DFT results

formula	space group	functional	remark	energy of formation [eV per atom]
Cu2In3	P-3m1	HSE06 hybrid DFT	-	-0.01
HgN2	C2/m	r2SCAN meta-GGA	-	0.06
Mg2PtO4	Imma	r2SCAN+rVV10	-	-2.03
TaRu2Si	P4/mmm	rev-vdW-DF2	doubtful: it includes the strain energy of another functional's geometry	-0.46